First-principles data

r2SCAN meta-GGA run on FeErB₄ (Pbam) finished: shear elastic modulus = 197 GPa, Young's modulus = 448 GPa, Poisson's ratio σ = 0.14, ρ = 7.88 g/cm^3, bulk modulus = 203 GPa, universal anisotropic index = 0.13
r2SCAN meta-GGA run on BiInCa₂N (P4/mmm) finished: density of states at the Fermi energy = 0.16 per eV per atom
r2SCAN meta-GGA run on Mg4Pd3Pt2 (P-3m1) finished: average Bader volume of Mg = 5.3 Å^3, average Bader volume of Pd = 21.7 Å^3, average Bader volume of Pt = 26.6 Å^3
r2SCAN meta-GGA run on In₆Y₁₁Si₄ (I4/mmm) finished: density of states at the Fermi energy = 0.44 per eV per atom